bare tetragonal SrTiO3(001), SrO-ended, etch step *Sr + *OH + HF(g) → *Sr-F + H2O(g) (HF turning OH into H2O, with its F going to Sr; once the site has reacted with 1 HF), 1.21 nm² cell | RPBE//r2SCAN+rVV10 (remark: not checked against measurements; a higher saddle may lie on the way; a lower path may exist; the saddle covers only a later part of the step; the saddle covers only part of the step) | activation energy of the reverse reaction, measured from the adsorbed products 0.25 eV